Calculated properties

C (carbon) [No. 227], (111) coherent twin boundary, with 2×10²⁰ free holes per cm³ by HSE06 on r²SCAN geometries (remark: not checked against measurements; the cell has little or no gap) => fault energy per unit area 133 mJ/m²
CdS (cadmium sulphide) [No. 216], three-layer (111) twin lamella, both faces together by HSE06 on r²SCAN geometries (remark: not checked against measurements) => fault energy per unit area -11.4 mJ/m²